Computed values

Al3Pd2La in P6/mmm by r2SCAN+rVV10 → Al EFG V_zz -1.61 10²¹ V/m², η_Q(Al) 0.08, highest zero-field quadrupole transition frequency of aluminum-27 1.71 MHz
MgCu2-type Al2Lu, element: Al by r2SCAN+rVV10 → Al EFG V_zz 0.86 10²¹ V/m², η_Q(Al) 0.00, ²⁷Al QCC 3.04 MHz, highest zero-field quadrupole transition frequency of aluminum-27 0.91 MHz
Al2Au2Sr in P4/nmm by r2SCAN+rVV10 → Al EFG V_zz -0.44 10²¹ V/m², η_Q(Al) 0.00, highest zero-field quadrupole transition frequency of aluminum-27 0.46 MHz
alpha-Al11La3 by r2SCAN+rVV10 → Al EFG V_zz -1.87 10²¹ V/m², η_Q(Al) 0.86, highest zero-field quadrupole transition frequency of aluminum-27 1.79 MHz
AlCo2Si2 in P-3m1 by r2SCAN+rVV10 → Al EFG V_zz 4.17 10²¹ V/m², η_Q(Al) 0.00, highest zero-field quadrupole transition frequency of aluminum-27 4.44 MHz, ²⁷Al QCC 14.79 MHz
Al3MgLa2 in R-3m, element: Al by DFT (PBE) → Al EFG V_zz 1.60 10²¹ V/m², η_Q(Al) 0.57, ²⁷Al QCC 5.67 MHz, highest zero-field quadrupole transition frequency of aluminum-27 1.61 MHz